1. O vacancy in the near-interface region of SiO<sub>2</sub> on strained Si<sub>0.5</sub>Ge<sub>0.5</sub>(001) (matched to Si), 5.7 Å into the amorphous SiO2 from interface 1, total charge 0, reaction: Si-Si + H2 → Si-H + H-Si: r2SCAN + harmonic transition-state theory (remark: one path at one site in one model; the reactants have a lower arrangement; only H's modes are counted; no tunnelling; not checked against measurements) kinetic isotope effect on the forward rate, hydrogen over deuterium (at 125 °C) 2.3, kinetic isotope effect on the forward rate, hydrogen over deuterium (at 400 °C) 2.1
2. the aqueous equilibrium [Co(C2H8N2)(H2O)4]³⁺ + C2H8N2 ⇌ [Co(C2H8N2)2(H2O)2]³⁺ + 2 H2O, ligand, in any protonation state: ethylenediamine: PBE0-D3(BJ)/SMD//B3LYP-D4 with 12 explicit outer waters (remark: the same calculation in ωB97M-V/SMD missed its lab check; the method's mean absolute error on like measurements is 3.3 log units; a structure keeps a stray imaginary mode) log10 of the binding constant at 25 °C 19.9
3. non-crystalline InGaZnO<sub>4</sub> formed by cooling at 3 kelvin per picosecond, O atom (bonded to 2 Ga and 1 Zn; 3.09 Å from the defect) at an O vacancy with one H 2.2 Å away (charge -1; as H on metal; the missing O was bonded to 2 Ga and 1 Zn; the metals nearest to the vacant site are Ga at 1.6 Å, Ga at 1.6 Å, Zn at 2.1 Å, Ga at 3.2 Å and Zn at 3.4 Å): LAK on r2SCAN geometries (remark: such values missed their lab check; a learned potential made the glass; metals trap two of the electrons, and in HSE06 such forms are almost never as stable as charge +1) quadrupole coupling C_Q of ¹⁷O 4.69 MHz
4. reaction RuCl<sub>2</sub>* + H* → RuCl* + HCl* on the Al/Ru-terminated RuAl(110) surface: rev-vdW-DF2 (remark: the barrier may be too low, as DFT didn't follow the whole path; the saddle is mainly another motion than the bond's breaking) Ru-Cl distance in the transition state (breaking bond) 3.80 Å, Cl-H distance in the transition state (forming bond) 1.31 Å, magnitude of the transition state's imaginary frequency (rigid slab) 125 cm-1, net Bader charge on the adsorbate in the transition state -0.76 e, zero-point correction to the forward barrier -0.01 eV
5. niobium mononitride (P-6m2, No. 187), Ge at the Nb position: optB86b-vdW on r2SCAN geometries (remark: not checked against measurements) solution energy (against bulk Ge and bulk Nb) 4.46 eV
6. scandium trialuminide (Pm-3m, No. 221), B atoms randomly occupying interstitial sites, 12.0 defects per 100 lattice sites: DFT-PBEsol density 2.97 g/cm³, volume change from the perfect crystal with as many sites (uncertain by 0.5 points or more) 8.2 %
7. monoclinic gallia, Fe at the Ga position complexed with Cl at the O position, charge +1, spin 5/2, on the O site with 3 Ga at a mean 1.91 Å and the Ga site with 6 O at a mean 2.00 Å, about C1 symmetry, nucleus: O with 3 Ga at 1.88 to 2.09 Å and 1 Fe at 2.06 Å, 2.06 Å from the atom with the most spin: hybrid DFT (HSE06) principal ¹⁷O hyperfine value (smallest in size) -7.16 MHz, principal ¹⁷O hyperfine value (middle in size) -7.34 MHz, principal ¹⁷O hyperfine value (largest in size) -16.4 MHz, core-polarization part of the isotropic ¹⁷O hyperfine coupling 2.42 MHz
8. orthorhombic (Pca2_1) ZrO<sub>2</sub>(001) ferroelectric capacitor with Mo(110) electrodes at zero bias, 8 cation planes thick, bcc Mo strained to fit the film, abrupt single-domain model, polarization counted from cubic fluorite, with 1/2 O removed and 1/2 F added for each outermost cation at its top interface, polarized away from the top interface: r2SCAN+rVV10 (remark: not checked against measurements; includes any change in the interface's reconstruction) energy change from the stoichiometric interface (relative to O2 and F2 at 0 K, uncorrected) 0.29 eV per O replaced
9. 2H-MoS2 (P63/mmc), N on S's site, net spin 1 μB at charge 0 and 0 μB at charge -1: DFT (r2SCAN) (remark: depends on the cell's size; such values missed their lab check) emission width at 0 K (electron capture at charge 0) 0.05 eV, emission width at 0 K (hole capture at charge -1) 0.05 eV
10. copper (Fm-3m, No. 225), cleavage fracture on a (100) plane decorated with In_Cu substitutional defects, 1 In per 4 primitive in-plane unit cells (planar density 3.92 × 10¹⁴ cm⁻²), electrically neutral cell, fracture plane between layers initially 1.79 Å apart: PBEsol on rescaled r2SCAN geometries (remark: not checked against measurements) change in the rigid work of separation per In atom (from the pure crystal's) -0.86 eV, peak traction (in rigid separation, estimated at r2SCAN's peak opening) 21.2 GPa, relative change in the peak traction (from the pure crystal's, estimated at r2SCAN's peak opening) -14.9 %
11. a-In–Ga–Zn–O with cation ratio In:Ga:Zn = 1:2:1, O atom (neighbours Zn at 1.99 Å (which has 4 O), Zn at 2.02 Å (5 O), In at 2.09 Å (5 O), In at 2.11 Å (6 O); 2.61 Å from the defect) at an O vacancy holding one H (charge +1; as H on metal; the missing O was bonded to 1 In and 2 Ga; nearest metals Ga at 1.6 Å, Ga at 2.8 Å, In at 2.8 Å, In at 2.9 Å and Zn at 3.2 Å): HSE06 on r2SCAN geometries (remark: such values missed their lab check; a learned potential made the glass) quadrupole coupling C_Q of ¹⁷O 2.77 MHz, field-gradient asymmetry η 0.23
12. β-Si<sub>3</sub>N<sub>4</sub>(0001) surface with 6.0 NH<sub>2</sub>/nm² and 6.0 NH/nm², reaction N-H* + Sn(iPr)(NMe2)3 → N-Sn(iPr)(NMe2)2* + HNMe2 (first ligand exchange), simulation cell of area 1.50 nm²: HSE06-D3(BJ)//r2SCAN+rVV10 (remark: r2SCAN+rVV10 missed its lab check on barriers; includes a rearrangement after desorption) overall barrier (largest rise from any state to a later one, desorption included) 1.12 eV
13. fourth transition state in the aqueous cleavage of the Si-O bond of Si(C6H5)(OH)2-OSiH3 (a cluster model of a low-k film or a silane's monolayer) by HF with H3O⁺, 3 further explicit waters, etchant at 1 mol/L, its parts already together, associative path; at this point: Si-O breaks: B3LYP-D4/C-PCM Si-O distance (bond to the leaving group) 2.327 Å, magnitude of the imaginary frequency 130 cm-1
14. 4H-silicon carbide (P6<sub>3</sub>mc, No. 186), vacant C site complexed with Ga at the Si position, 4H polytype, charge -1, on the C site with 4 Si at 1.89 Å and the Si site with 4 C at 1.89 to 1.90 Å, atom: Si with 3 C at 1.88 to 1.97 Å, 1.9 Å from the defect: DFT (r2SCAN) (remark: the vacancy's electrons may be shared out unevenly) Bader charge of Si (ground state) 1.80 e, change in the Bader charge of Si (from the perfect crystal) -0.96 e
15. V_O + 2H defect close to the HfSiO<sub>4</sub>/Si(001) interface, in amorphous HfSiO<sub>4</sub>, 0.4 Å from interface 1, where the upper (001) face of Si meets HfSiO<sub>4</sub>: HISS (remark: one site in one model; one charge is only metastable; its depth differs with its charge; the same calculation in HSE06 missed its lab check) transition level above valence band of Si (+2/+1) 1.59 eV
16. step Ir(acac)(CO)<sub>2</sub>* → Ir(CH<sub>3</sub>C(O)CC(CH<sub>3</sub>)O)(CO)<sub>2</sub>* + H* on the (211) surface of iridium precovered with 7.7 CO species per square nanometre, 1.82 nm² cell, acac: acetylacetonate: harmonic transition-state theory on r2SCAN+rVV10//rev-vdW-DF2 (remark: the same calculation in rev-vdW-DF2 missed its lab check on clean surfaces' barriers; an adsorbed state may be short-lived; it may split as it lands; the barrier may be far too high, as the path may not begin at the reactant's lowest pose; may be too fast, as any rise to the separated fragments isn't counted) log10 of the forward rate constant in s⁻¹ (200 °C) 6.2, log10 of the forward rate constant in s⁻¹ (300 °C) 7.4, log10 of the forward rate constant in s⁻¹ (400 °C) 8.2